| crystal | symmetry | case | theory | remark | result |
|---|---|---|---|---|---|
| HfAu2Zn | - | slab model of the (110) surface, about 9 Å thick, with Sc for the outermost Hf | DFT-HSE06 | - | E_vac − EF 3.99 eV |
| Tl2ZnSiTe4 | I-42m | (1 0 0) surface plane, 16.7 Å film | DFT-r2SCAN | - | specific surface energy 0.18 J/m² |
| LaSnSe | I4/mmm | neutral Sn-on-Se antisite defect, 30-atom cell, from the pure elements | DFT-HSE06 | doubtful: it includes the strain energy of another functional's geometry | formation enthalpy 1.75 eV |
| Ag7Cu3 | P4mm | (1 1 0) surface plane, 4.0 Å film | r²SCAN+SOC | - | E_vac − EF 4.32 eV |